hybrid DFT (HSE06) run on a-In2O3:H_i, realization no. 7 of the 180-atom cell, electron chemical potential at the CBM, atomic reference ½H2 (remark: a learned potential made the glass; not checked against measurements; includes a lasting rearrangement of the glass) finished: most-stable-site formation energy (charge -1, OH plus two adjacent trapped electrons) = 0.30 eV
HSE06 (relaxed in HSE06) run on oxygen vacancy in low-density amorphous InGaZnO4 (4.75 g/cm³), realization no. 7 of the 168-atom cell, electron chemical potential at the CBM, atomic reference ½O2 (remark: a learned potential made the glass; not checked against measurements) finished: site-minimum formation energy, charge +2 = 2.85 eV, site-minimum formation energy, charge 0 = 2.45 eV
hybrid DFT (HSE06) run on interstitial H in amorphous In-Ga oxide (In:Ga = 1:5), 180-atom sample no. 7, Fermi level at the conduction band minimum, against ½H2 (remark: a learned potential made the glass; not checked against measurements) finished: site-minimum formation energy, charge +1 = -0.56 eV, formation energy at the most stable site in charge state -1 (hydride only at charge -1) = 0.43 eV
hybrid DFT (HSE06) run on H interstitial in an amorphous In-Ga mixed oxide (In:Ga = 2:1 by moles of metal), realization no. 3 of the 180-atom cell, electron chemical potential at the CBM, atomic reference ½H2 (remark: a learned potential made the glass; not checked against measurements) finished: site-minimum formation energy, charge +1 = -1.43 eV, formation energy at the most stable site in charge state -1 (hydride only at charge -1) = 1.02 eV